Pd atom occupying an Zr site in amorphous Ru50Zr50, averaged over sites | r²SCAN (remark: this method missed its lab check; a learned potential made the glass; some hops end in hardly any well; only 1 site gave a value; sites were chosen for an easy hop of the host's atom) | vacancy-hop activation energy relative to Zr self-diffusion (migration barrier difference minus binding energy) 0.04 eV